Calculated properties

triclinic Hf2Ta2O9 (P-1) by r²SCAN → energy of formation -3.4 eV/atom
orthorhombic La2PtSi3 (Imm2) by r²SCAN → energy of formation -1.0 eV/atom
trigonal ordered Cs0.8K0.2Au (P3m1) by GGA-PBE → energy of formation -0.3 eV/atom
tetragonal EuHfO3 (I4/mcm) by r²SCAN → energy of formation -3.6 eV/atom
trigonal ZrSnSe3 (P3m1) by r2SCAN+rVV10 → energy of formation -1.1 eV/atom
post-perovskite aluminium oxide by r²SCAN → energy of formation -3.0 eV/atom; vs experiment: Al2O3 (corundum, R-3c): formation enthalpy = -1675.7 kJ/mol (single crystal, 298.15 K, combustion calorimetry)
rhombohedral Na3CoCl6 (R-3) by r2SCAN+U → energy of formation -1.5 eV/atom
orthorhombic MnPa2O6 (Cmcm) by r2SCAN+U → energy of formation -3.6 eV/atom